DFT results

Formula, Space group, Functional, Remark, Result
Ba3TaNbO8, No. 160, r2SCAN+D3(BJ)-ATM, -, average high-frequency dielectric constant 3.530; directionally averaged long-wavelength refractive index 1.879; optical birefringence (extraordinary minus ordinary) 0.031
MoW2N6, No. 21, r2SCAN meta-GGA, doubtful, average high-frequency dielectric constant 10.28; directionally averaged long-wavelength refractive index 3.207